Simulation summary

At the CCSD(T)//ωB97X-D3(BJ) level, the splitting of YF(g) into atomic yttrium and atomic fluorine (remark: not checked against measurements; an atom's spin-orbit lowering may be too small) shows a bond dissociation energy at 0 K of 7.00 eV.
At the PBE0-D3(BJ)//ωB97X-D3(BJ) level, cleavage of the SiH2Br–Br bond in gas-phase SiH2Br2 (remark: not checked against measurements) shows a bond dissociation energy at 0 K of 3.86 eV.
At the B2GP-PLYP-D3(BJ)//ωB97X-D3(BJ) level, the dissociation of gaseous Ti(CF3)Cl3 into TiCl3 and CF3 (remark: not checked against measurements) shows a bond dissociation energy at 0 K of 2.09 eV.
At the ωB97M-V//ωB97X-D3(BJ) level, cleavage of the TiHF2–H bond in gas-phase TiH2F2 (remark: not checked against measurements) shows a bond dissociation energy at 0 K of 2.33 eV.
According to B2GP-PLYP-D3(BJ)//ωB97X-D3(BJ), the gas-phase dissociation 4-NCC6H4NH2 → C6H6N (SMILES Nc1cc[c]cc1) + CN (parent molecule: 4-aminobenzonitrile) (remark: not checked against measurements) has a bond dissociation energy at 0 K of 6.14 eV.
At the CCSD(T)//ωB97X-D3(BJ) level, the gas-phase dissociation Hf(NMe2)(OH) → Hf(OH) + NMe2 (remark: not checked against measurements) shows a bond dissociation energy at 0 K of 3.98 eV.
According to PBE0-D3(BJ)//ωB97X-D3(BJ), cleavage of the AgF–F bond in gas-phase AgF2 (remark: not checked against measurements) has a bond dissociation energy at 0 K of 2.05 eV.
At the PBE0-D3(BJ)//ωB97X-D3(BJ) level, the gas-phase dissociation InMe(OSiMe3) → In(OSiMe3) + CH3 (remark: not checked against measurements) shows a bond dissociation energy at 0 K of 0.58 eV.